{"compound": "monoclinic gallium oxide", "system": "C–Cl complex (CO–ClO), charge 0, spin 1/2, on the O site with 3 Ga at a mean 1.91 Å and the O site with 4 Ga at a mean 2.01 Å, about Cs symmetry, nucleus: Cl with 3 Ga at 2.21 to 2.49 Å, part of the defect, 2.92 Å from the atom with the most spin", "method": "r²SCAN on HSE06 geometries", "remark": "this charge is never the stable one; the isotropic part lacks core polarization; in a test radical the isotropic part was over 25% off the all-electron value", "isotropic hyperfine parameter A_iso of chlorine-35 [MHz]": 1.20, "axial part b of the chlorine-35 hyperfine interaction (where A∥ = a + 2b) [MHz]": 2.49}
{"compound": "adsorbate-free rutile-type SnO₂(110)", "system": "ordered monolayer of the phosphonic acid C4H11O3P (R-PO(OH)2 → RPO3H* + H*, R = butyl, H* on a surface anion), molecules packed at 3.11 per nm², 2 to a cell", "method": "BEEF-vdW on rev-vdW-DF2 geometries", "remark": "not checked against measurements; sensitive to the slab's thickness; a proton has passed between the heads, so the equation gives their average form", "energy change per molecule on reaction of the gas with the uncoated surface (negative if energy is released) [eV]": -2.96}
{"compound": "pristine Cu(111) after an uptake of 6.1 Br atoms nm⁻²", "system": "recoil ejection of CuBr from the surface, outward normal recoil on the CuBr moiety as a whole, bridging ligands shared with neighbours included, surface coordination 9 Cu-Cu/2 Br-Cu, Cu 2.03 Å down from the highest atom, 0.66 nm² surface cell, 0 K, 6.232 eV, one trajectory", "method": "r²SCAN molecular dynamics", "normal component of the CuBr kinetic energy after 20.69 fs [eV]": 5.54, "normal component of the CuBr kinetic energy after 36.86 fs [eV]": 4.90, "normal component of the CuBr kinetic energy after 59.95 fs [eV]": 4.01, "normal component of the CuBr kinetic energy after 81.25 fs [eV]": 3.33, "normal component of the CuBr kinetic energy after 106.4 fs [eV]": 2.74, "normal component of the CuBr kinetic energy after 131.56 fs [eV]": 2.31}
{"compound": "HfZrO4", "space_group": "Pc", "system": "F on O's site next to Y on Zr's site, polar orthorhombic phase, Hf and Zr in alternate (001) planes, charge -2, on the O site with 2 Zr at 2.04 to 2.16 Å and 1 Hf at 2.13 Å", "method": "r²SCAN", "O Bader charge (one atom, 3.3 Å from the defect center) [e]": -1.36, "O Bader charge (mean of 2 atoms, 3.4 Å from defect centre) [e]": -1.33, "O Bader charge (one atom, 3.5 Å from the defect center) [e]": -1.37, "Hf Bader charge (one atom, 3.6 Å from the defect center) [e]": 2.36, "Zr Bader charge (one atom, 4.2 Å from the defect center) [e]": 2.48}
{"compound": "Al(hfac)Cl2 adsorbed on Al/Cu-terminated η2-CuAl(001) (axes b < c < a)", "system": "hfac: hexafluoroacetylacetonate", "method": "detailed balance with unit sticking on r²SCAN+rVV10//rev-vdW-DF2", "remark": "the same calculation in rev-vdW-DF2 missed its lab check on binding energies", "base-10 logarithm of the desorption rate constant in s⁻¹ at 200 °C": -16.3, "base-10 logarithm of the desorption rate constant in s⁻¹ at 300 °C": -10.1, "base-10 logarithm of the desorption rate constant in s⁻¹ at 400 °C": -5.8}
{"compound": "gaseous CoOBr", "system": "name: bromooxocobalt", "method": "binary-encounter-Bethe (BEB) theory on G0W0 levels//ωB97X-D3(BJ)", "remark": "not checked against measurements", "maximum total ionisation cross section by electron impact [Å²]": 8.83, "E(σ_max) for electron-impact ionization [eV]": 82}
{"compound": "fluorinated monoclinic HfO2(-111), with 18.3 F per nm²", "system": "one impact of a neutral 50 eV Xe atom, incident along the normal, aimed at a point 0.1 Å from the highest Hf atom, on a line that passes 0.54 Å from F 1.8 Å above the top and 0.10 Å from Hf at the top, slab at 0 K, depths below the host's highest atom, negative above it", "method": "r²SCAN molecular dynamics", "remark": "one trajectory, not a mean", "kinetic energy of the substrate at t = 1.3 fs [eV]": 0.00, "kinetic energy of the substrate at t = 8.9 fs [eV]": 0.00, "kinetic energy of the substrate at t = 16.5 fs [eV]": 0.04, "kinetic energy of the substrate at t = 24.3 fs [eV]": 1.34, "kinetic energy of the substrate at t = 33.9 fs [eV]": 12.57, "kinetic energy of the substrate at t = 44.3 fs [eV]": 12.75}
{"compound": "zinc-blende aluminum arsenide", "space_group": "F-43m", "system": "Ti substituting for Al (TiAl), total magnetic moment 1 μB for q = 0 and 2 μB for q = -1", "method": "HSE", "remark": "such barriers missed their lab check, and real ones can be far lower", "classical barrier to electron trapping by the defect in charge state 0, from configuration-coordinate curves [eV]": 0.15, "Marcus barrier for electron capture in charge state 0 [eV]": 0.14}
{"compound": "ordered Mg₀.₅Zn₀.₅O", "space_group": "Pmc2₁", "system": "Ag substituting for Zn (AgZn), ordered alloy", "method": "DD-RSH-CAM", "remark": "this method missed its lab check on levels", "no-phonon line energy for hole trapping by the defect in charge state -1 [eV]": 2.88, "Franck–Condon shift for hole capture at charge -1 [eV]": 0.93, "average phonon energy for hole capture in charge state -1 [meV]": 55, "lower-bound estimate of the Huang–Rhys parameter S for hole trapping in charge state -1": 16.9, "classical energy barrier for hole capture by multiphonon emission at charge -1 [eV]": 1.02, "luminescence band maximum for radiative capture of a hole by the defect with charge -1 [eV]": 1.95}
{"compound": "an extra Ni atom in amorphous SiBCN with 8% H", "system": "charge +2, mean over cells' lowest sites", "method": "r²SCAN", "remark": "the glass is a bond-switching model; the guest binds to a flaw of the glass in some cells; an electronic state is unsure", "electrons lost by Ni according to Bader charge analysis [e]": 0.41, "net spin moment [μ_B]": 0.7}
{"compound": "an O vacancy near the interface of amorphous HfO2 on amorphous In2O3", "system": "4.1 Å into the amorphous HfO2 from interface 1, at a site bonded to 4 Hf, Fermi level at the VBM of amorphous In2O3, against O2 molecules", "method": "HISS", "remark": "one site in one model; the defect moves or rebonds away from this site; a lower structure may be missing; not checked against measurements", "formation energy for a defect charge of +2 [eV]": -3.20}
{"compound": "A-lanthanum oxide", "system": "N–Sr complex (NO–SrLa), charge +3, spin 1/2, on the O site with 4 La at a mean 2.39 Å, about C1 symmetry, nucleus: La with 6 O at 2.34 to 2.64 Å and 1 N at 3.29 Å, 3.29 Å from the atom with the most spin", "method": "HSE", "remark": "the isotropic part lacks core polarization", "¹³⁹La Fermi contact hyperfine coupling [MHz]": 7.07, "anisotropic ¹³⁹La hyperfine coupling constant b (A∥ = a + 2b) [MHz]": 1.83}
{"compound": "β-silicon nitride", "space_group": "P6₃/m", "system": "B substituting for Si (BSi), neutral spin-1/2 defects at 1×10²⁰ cm⁻³, direction-averaged", "method": "r²SCAN + T-matrix and Boltzmann transport", "remark": "this method missed its lab check; leaves out scattering by the defect's spin or reorientation; this method makes the pure crystal's conductivity far too high", "1/κ_defective − 1/κ_pristine at 300 K [m K/kW]": 1.8}
{"compound": "4H-polytype SiC(0001) with a full layer of H, one on each top Si atom", "system": "recoil ejection of C from the surface, C held by 4 C-Si bonds to the surface, 2.10 Å below the outermost atom, knocked at 25° to the outward normal with a random open azimuth, 19.69 eV recoil, single trajectory, 0.98 nm² slab cell, 0 K", "method": "r²SCAN molecular dynamics", "restoring force on the carbon atom at t = 3.64 fs [eV/Å]": 5.64, "restoring force on the carbon atom at t = 7.17 fs [eV/Å]": 3.88, "restoring force on the carbon atom at t = 10.47 fs [eV/Å]": 5.37, "restoring force on the carbon atom at t = 14.91 fs [eV/Å]": 4.74, "restoring force on the carbon atom at t = 20.56 fs [eV/Å]": 4.23, "restoring force on the carbon atom at t = 26.66 fs [eV/Å]": 3.15}
{"compound": "amorphous GaZnO_x (Ga/Zn = 1/2)", "system": "O atom (bonded to 1 Ga and 3 Zn; 2.51 Å from the defect) at interstitial H (charge +1; as a hydroxyl; nearest metals Zn at 2.5 Å, Zn at 2.5 Å, Zn at 2.5 Å, Zn at 2.8 Å and Zn at 2.8 Å)", "method": "r²SCAN", "remark": "not checked against measurements; a learned potential made the glass; without the cell's charged background, about 0.2 eV higher per unit of positive charge; with the core hole its sign may differ", "initial-state ΔBE(O 1s) vs. the O mean in the defect-free film [eV]": 0.33, "defect-induced initial-state shift in the O 1s binding energy of the same atom [eV]": 0.07}
{"compound": "MgO", "space_group": "Fm-3m", "system": "Hg on Mg's site, charge -1, spin 1/2, about Oh symmetry, nucleus: Hg with 6 O at 2.36 Å, part of the defect and with the most spin", "method": "HSE", "remark": "the isotropic part lacks core polarization", "¹⁹⁹Hg isotropic hyperfine coupling constant A_iso [MHz]": 25292, "anisotropic ¹⁹⁹Hg hyperfine constant b (A∥ = a + 2b) [MHz]": 0.00}
{"compound": "the gas-phase protolysis NiCl2 + PH3 → Ni(PH2)Cl + HCl", "method": "ωB97X-D3(BJ)", "Ni–Cl bond distance (reacting bond, first reactant) [Å]": 2.07, "Mayer's bond order for the reacting nickel-chlorine bond in the first-listed reactant": 1.15, "atomic charge of Ni in the first reactant from Hirshfeld population analysis [e]": 0.41, "internuclear distance of the reacting H–P bond in the second reactant [Å]": 1.42, "H-P Mayer BO (reacting bond, reactant 2)": 0.98}
{"compound": "ordered Mg₀.₇₅Cd₀.₂₅Te", "space_group": "P-43m", "system": "Si at an interstitial site (Siᵢ), ordered alloy", "method": "DD-RSH-CAM", "remark": "a lower state may be missing; spin-orbit coupling matters here, and is left out; this method missed its lab check", "(0/−) charge transition level above the VBM [eV]": 2.77, "(0/−) charge transition level below the CBM [eV]": 0.58, "(−/2−) charge transition level above the VBM [eV]": 3.03, "(−/2−) charge transition level below the CBM [eV]": 0.33}
{"compound": "the reaction Si3H8* → SiH3SiHSiH3* + H* on Si-terminated PtSi(011) (axes b < a < c) precovered with 6.3 Cl per nm²", "system": "1.58 nm² cell", "method": "RPBE//rev-vdW-DF2", "remark": "the surface itself rearranges; the reactant is unbound in this method, so this means little", "energy barrier for the surface reaction from the adsorbed initial state [eV]": 1.76}
{"compound": "glassy Na₂Si₂O₅", "system": "one He atom, most stable location in one simulation box, center-to-nearest-atom distance in undisturbed glass: 2.31 Å, shortest contact: He···Na 2.35 Å", "method": "r²SCAN on r²SCAN+rVV10 geometries", "remark": "not checked against measurements; a learned potential made the glass", "solution energy (relative to the free gas, negative if bound) [eV]": 0.07}
{"compound": "O-doped layered hexagonal Al₀.₇₅Sc₀.₂₅N, held flat, with O on 6.25% of anion sites and 2.08% of cation sites vacant for compensation", "system": "+2% biaxial strain relative to the wurtzite phase's (0001) plane, one Al₃₅Sc₁₂N₄₅O₃ SQS cell", "method": "r²SCAN+rVV10", "Al effective coordination number": 4.0, "mean bond distance of Al to its bonded neighbours [Å]": 1.896, "Sc effective coordination number": 4.6, "mean bond distance of Sc to its bonded neighbours [Å]": 2.062, "N effective coordination number": 4.0, "mean bond distance of N to its bonded neighbours [Å]": 1.932}
{"compound": "CoSi₂(111) (Si-terminated)/3C-SiC(111) (Si-terminated) CSL interface with Al in place of Co", "system": "one solute per 1.10 nm² of interface, lattice-matched at 9:13 surface cells with a 13.9° twist, mismatch strain of 1.5% and 1.5% taken up by SiC", "method": "r²SCAN", "remark": "not checked against measurements; an idealized interface, with no sites tried inside the SiC", "min E_seg vs. substitutional solute in bulk CoSi₂ (E_seg < 0: segregation favored) [eV]": -0.85}
{"compound": "perovskite BaTiO3 with 4 Bi for Ba and 4 Sc for Ti in 8 formula units", "system": "one quasi-random cell, stress-free, space group Cc, pseudocubic axes a ≤ b ≤ c, single domain at 0 K and fixed strain", "method": "GGA-PBEsol", "remark": "the same calculation in r2SCAN+rVV10 missed its lab check; the cell is polar, so this may be a frozen ferroelectric's response", "mean static relative permittivity": 41.2, "static dielectric tensor component ε_aa": 50.1, "static relative permittivity along the b axis": 50.1, "static dielectric constant along c": 23.4}
{"compound": "Si2CN4", "space_group": "Aea2", "system": "Er on C's site", "method": "r²SCAN", "number of unpaired spins in the -4 charge state (4f electrons not counted)": 1}
{"compound": "ferromagnetic Ni(100) with one Ni atom at a depth of 1.7 Å replaced by Pd", "method": "rev-vdW-DF2", "remark": "this method missed its lab check on pure metals", "Pd_Ni defect formation energy (μ_Pd from solid Pd, μ_Ni from ferromagnetic bulk Ni) [eV]": 0.30, "impurity segregation energy, E(this site) − E(same site type 5.2 Å deep) [eV]": 0.06}
{"compound": "vacancy on the Ga site near the interface of HfO₂ and GaN (0001)", "system": "d = 3.5 Å from interface 1 into GaN, (0001) Ga-face of GaN abutting HfO₂, NN: 4 N", "method": "HSE", "remark": "one site in one model; a metastable level; this method missed its lab check", "vertical charge transition level above the GaN VBM (charge -1 → -2) [eV]": 2.17, "relaxation energy after the vertical transition from charge -1 to -2 [eV]": 0.65, "vertical charge transition level above the GaN VBM (charge -2 → -1) [eV]": 0.95, "relaxation energy after the vertical transition from charge -2 to -1 [eV]": 0.57, "ΔQ = (Σ m_i ΔR_i²)^½ between charge states -1 and -2 [amu^½ Å]": 2.1}
{"compound": "glassy Al₃O₃N", "system": "reaction Al-O + HBr → Al-Br + H-O of one molecule with one Al-O bond, one representative bond, length 1.79 Å, reacting Al center with 2 O and 2 N neighbors, departing O with 3 Al at 119° and 139° relative to the bond", "method": "r²SCAN+rVV10", "remark": "a learned potential made the glass; other bonds change too; the molecule falls apart with no barrier; includes a lasting rearrangement of the glass", "change in zero-point energy on reaction (from the free molecule and the empty glass) [eV]": 0.18}
{"compound": "amorphous InGaO_x (In/Ga = 1/2)", "system": "O atom (neighbours Ga at 1.83 Å (which has 4 O), Ga at 1.93 Å (4 O), Ga at 1.94 Å (5 O)), no defects, quench #6, broadening = 1 eV, energy calibrated to expt. ZnO peak", "method": "r²SCAN with a full core hole", "remark": "not checked against measurements; a learned potential made the glass", "O K-edge absorption cross section at the 1st of 3 peaks [Mb]": 1.27, "O K-edge XAS peak cross-section (peak 2 of 3) [Mb]": 0.93, "O K-edge NEXAFS cross section at the 3rd of 3 maxima [Mb]": 0.33}
{"compound": "Sn on Ga's site with added H near the interface of amorphous HfO2 on amorphous InGaZnO4", "system": "2.4 Å into the amorphous InGaZnO4 from interface 2", "method": "HSE", "remark": "one site in one model; shallow levels aren't counted", "thermodynamically stable charge state for all Fermi levels in the gap of amorphous InGaZnO₄ [e]": 2}
{"compound": "alpha-quartz silica", "system": "C–Hf complex (CSi–HfSi), charge +1, spin 1/2, about C1 symmetry, nucleus: Si with 4 O at 1.61 to 1.62 Å, 3.94 Å from the atom with the most spin", "method": "DD-PBE0 on HSE06 geometries", "remark": "the isotropic part lacks core polarization", "²⁹Si isotropic hf coupling (A_xx + A_yy + A_zz)/3 [MHz]": 0.94, "A_dip(²⁹Si) (A∥ = A_iso + 2A_dip) [MHz]": -0.24}
{"compound": "a-In–Ga–Zn–O with cation ratio In:Ga:Zn = 5:1:6", "system": "O atom (of a hydroxyl; neighbours Zn at 2.01 Å (which has 4 O), In at 2.21 Å (6 O), In at 2.22 Å (6 O); H at 0.984 Å; 0.98 Å from the defect) at interstitial H (charge +1; as a hydroxyl; nearest metals Zn at 2.4 Å, Ga at 2.5 Å, In at 2.7 Å, In at 2.7 Å and In at 3.0 Å), broadening = 1 eV, energy calibrated to expt. ZnO peak", "method": "r²SCAN with half a core hole", "remark": "such values missed their lab check; a learned potential made the glass; includes a lasting rearrangement of the glass", "rising-edge energy at 0.25 Mb in the O K-edge absorption spectrum [eV]": 533.88, "O K-edge XAS intensity-weighted average energy (IWAE, 528–548 eV) [eV]": 540.07, "oxygen K-shell absorption peak energy E_p (only peak) [eV]": 539.7}
{"compound": "short-circuited Cr(110)/HfO₂(001)/Cr(110) capacitor with a polar Pca2_1 film", "system": "8-cation-plane film, bcc Cr lattice-matched to the film, atomically abrupt single-domain model, cubic fluorite (Fm-3m) reference for P, planes indexed from the interface P is directed away from", "method": "r²SCAN+rVV10", "remark": "not checked against measurements; the electrode is strained by up to 5.4%", "DOS(E_F) of cation plane 7 [per eV per cation]": 0.0085, "DOS(E_F) of cation plane 8 [per eV per cation]": 0.17}